DFT results

Compound & Space group & Method & Result \\
\hline
Pt$_2$TiGa & Pmmn, no. 59 & r2SCAN & interband contribution to ε$_2$ at 0.5 eV 46; interband contribution to ε$_2$ at 0.75 eV 28; interband contribution to ε$_2$ at 1 eV 31; interband contribution to ε$_2$ at 1.25 eV 27; interband contribution to ε$_2$ at 1.5 eV 25; interband contribution to ε$_2$ at 2 eV 22 \\
AcRh$_2$Sn & R-3m, no. 166 & r2SCAN & interband contribution to ε$_2$ at 0.5 eV 71; interband contribution to ε$_2$ at 0.75 eV 32; interband contribution to ε$_2$ at 1 eV 31; interband contribution to ε$_2$ at 1.25 eV 22; interband contribution to ε$_2$ at 1.5 eV 17; interband contribution to ε$_2$ at 2 eV 19 \\
CoFeN2 & R3m & r2SCAN & atomic volume 10 A^3/atom \\
SrAs & Immm, no. 71 & r2SCAN+rVV10 & average QTAIM atomic volume of Sr 21.6 Å^3; average QTAIM atomic volume of As 43.0 Å^3 \\
CaNi$_2$Sn & Pmma, no. 51 & r2SCAN & real relative permittivity (n² − k²) at 633 nm -6.5; optical dielectric constant (imaginary part, 633 nm) 13 \\
ZrAl$_2$B$_{28}$ & P1, no. 1 & r2SCAN & electron DOS mass m$_{de}$ 1.4 m_0; electron effective density of states (Nc) at room temperature 4.3e+19 per cm³; energy separation to the next conduction band 0.53 eV; valence-band hole effective mass 1.2 m_0; DOS effective mass m*$_{DOS}$ (holes) 1.5 m_0; VB effective density of states at room temperature 4.6e+19 per cm³ \\
CaGa$_2$Se$_4$ & Fddd, no. 70 & r2SCAN & hole effective mass along the c axis 0.55 m_0; m*$_h$,a 0.98 m_0; b-axis hole effective mass 1.4 m_0 \\
AuLa₃N & P4/mbm, no. 127 & r2SCAN+rVV10 & nitrogen electric field gradient (V$_{zz}$) -0.27 ×10²¹ V/m²; N quadrupolar asymmetry parameter η$_Q$ 0.00; size of the N NMR quadrupolar coupling C$_Q$ 0.135 MHz; highest nuclear quadrupole resonance frequency of nitrogen 0.102 MHz \\